Calculated properties

- Sc2CdGe2 (space group P4/mbm), (2 2 1) face: DFT (r2SCAN) work function 4.0 eV
- CsTmCdSe3 (space group Cmcm): hybrid DFT (HSE06) (remark: 4f levels left out) theoretical band gap 3.1 eV
- Tl2SnSb2Te6 (space group P-31m): r2SCAN+rVV10 magnetic moment 0.0 μB/atom
- TeSe2 (space group P-3m1), no spin: r2SCAN+D4 shear modulus 17.9 GPa, Young's modulus 44.5 GPa
- PbMo6S8 Chevrel phase: DFT (r2SCAN) (remark: the magnetic order is undecided) largest atomic moment 0.12 μB, magnetisation 0.06 T, size of the spin polarisation at Fermi level 11 %, lead of parallel spins over the best other order 1 meV per magnetic atom
- double perovskite Ba2GdNbO6 (space group I4/m): DFT (r2SCAN) density 6.71 g/cm³, energy above competing phases -56 meV/atom, cohesive energy 6.50 eV/atom
- Mg2GeSiN4 (space group Pmn21): hybrid DFT (HSE06) least vertical distance from the electrons' band to the next, near its edge, in HSE06, up to 5 eV 1.71 eV
- Pt2Sc2O7 (space group Fd-3m): B3LYP theoretical least direct gap 4.24 eV, theoretical band gap with spin-orbit coupling 3.68 eV, density 8.04 g/cm³, energy above competing phases -47 meV/atom
- ScPt2In7 (space group I4/mmm), neutral point defect V_In: DFT (r2SCAN) change of the net moment by a vacancy 0.00 μB
- PaVB4 (space group Pbam): DFT (r2SCAN) volume 10 Å³/atom
- pyrochlore Y2Ti2O7 (space group Fd-3m): DFT (r2SCAN) mean surface energy of the equilibrium shape 1.11 J/m², flatness of the equilibrium shape 1, elongation of the equilibrium shape 1, sphericity of the equilibrium shape 0.90, formation energy of a 5 nm particle -3.539 eV per atom
- IrAl31Sb8As24 (space group R3m): hybrid DFT (HSE06) theoretical band gap 0.8 eV
- Sr3MoN4 (space group Pbca), (0 2 1) face: DFT (r2SCAN) ionization potential 2.9 eV
- CuAg9 (space group C2/m): DFT (r2SCAN) magnetic moment 0.0 μB/atom
- Cs2Sr3Cl8 (space group C2/m): DFT (r2SCAN) bulk modulus 14 GPa
- Cu2ZnSnTe3Se (space group Cm): hybrid DFT (HSE06) theoretical band gap 0.4 eV
- HfPd6Sn (space group P4/mmm), interstitial C: DFT (r2SCAN) binding energy of one added C atom -2.69 eV, volume that one added C atom takes up 9.7 Å³, change of the cell's net moment with one C atom added 0.00 μB
- Tb4Ag4Ga2Al6H (space group P2), no spin: DFT (r2SCAN) volume 19 Å³/atom
- Sc4ZrN5 (space group Immm): DFT-LDA shear modulus 183 GPa, Young's modulus 437 GPa
- Ta2CrB2 (space group P4/mbm), (3 1 0) face, no spin: DFT (r2SCAN) work function 4.5 eV
- Y2InSn3 (space group Cmmm): r2SCAN+rVV10 formation energy -0.7 eV/atom
- Zr6C5O (space group C2/m): DFT (r2SCAN) theoretical band gap 0.0 eV
- Sr2Hf3O8 (space group C2/m): B3LYP formation energy -3.7 eV/atom
- Ag2SiSe2S (space group Cmc21): a learned potential, on slabs that it relaxed and DFT didn't mean surface energy of the equilibrium shape, from slabs that a learned potential relaxed and DFT didn't 0.34 J/m², share of the equilibrium shape on its main form of face, from slabs that a learned potential relaxed and DFT didn't 46 %, flatness of the equilibrium shape, from slabs that a learned potential relaxed and DFT didn't 1.67, elongation of the equilibrium shape, from slabs that a learned potential relaxed and DFT didn't 1.19, sphericity of the equilibrium shape, from slabs that a learned potential relaxed and DFT didn't 0.83
- YBiTe3 (space group R3m): vdW-DF-cx magnetic moment 0.0 μB/atom
- Y5Si4 (space group Pnma): DFT (r2SCAN) (remark: the magnetic order is undecided) largest atomic moment 0.26 μB, magnetisation 0.13 T, size of the spin polarisation at Fermi level 9 %, lead of parallel spins over the best other order 2.4 meV per magnetic atom
- hexagonal MoSi2, (11-20) face: DFT (r2SCAN) surface energy 2.2 J/m2
- AlTaO4 (space group C2/m): DFT (r2SCAN) electronic permittivity by r2SCAN 3.65
- Y4Ga2O (space group P21/m), (0 1 0) face: DFT (r2SCAN) work function 2.4 eV
- Y5HfN4 (space group C2/m): DFT (r2SCAN) magnetic moment 0.0 μB/atom
- DyAsO4 (space group I41/amd): DFT (r2SCAN) shear modulus 62 GPa, Young's modulus 162 GPa
- α-GeS, (1 0 0) face: r2SCAN+rVV10 surface energy 0.2 J/m2